DFT results

rhombohedral LiAgPdI$_{6}$ (R3)
functional: r²SCAN+rVV10
density: 5.75 g/cm³
energy above competing phases: 9 meV/atom
cohesive energy: 2.44 eV/atom

ErRh2Si (#166)
functional: PBE
density: 10.06 g/cm³
energy above competing phases: 7 meV/atom
states at Fermi level: 0.49 per eV per atom